Simulation summary

Co2Ni [I4/mmm], (100) surface, 3.7 Å film
functional: PBEsol+DMFT
largest lasting moment of a d shell in the paramagnet: 1.404 μB
largest instantaneous moment of a d shell: 1.807 μB
mass enhancement of the quasiparticles: 3.702